DFT results

BaPd2Si2 [I4/mmm] by r²SCAN -> density ρ 6.23 g/cm3, formation energy ΔEcp relative to the most competing phases 88 meV per atom, E_coh per atom 4.60 eV/atom, density of states at the Fermi energy 0.48 per eV per atom
Ra2BaI3F3 [Cmme] by r2SCAN, of the electrons alone, at long wavelengths -> index of refraction 1.851, n_max − n_min 0.030
HgI4 [P-4m2] by r2SCAN+rVV10 -> lowest of the three principal plasma energies 0.03 eV, solar absorptivity of a planar surface 48 %, quasi-static Q_LSPR (−ε1/ε2) at 633 nm 0.29, optical reflectivity at a wavelength of 633 nm 61 %, daylight transmittance at a film thickness of 10 nm 90 %, 633 nm reflectivity contrast between light polarizations 67 points
K₂Au₃Ge₅ [Ibam] by GGA-PBE -> formation energy from the elements -0.17 eV/atom
Ni3In2Se2 [R-3m] by isotropic Eliashberg theory in PBEsol -> Tc (isotropic Migdal–Eliashberg) 0.0 K
Tl2MoO4 [P-1] by HSE06 -> calculated band-gap energy 4.15 eV
Ni₃ZnInGe [P6̄m2], no spin by r²SCAN -> atomic volume 14.7 Å³ per atom
Li₂PtH₃ [Immm] by linear response in r2SCAN -> electron-phonon coupling strength 0.35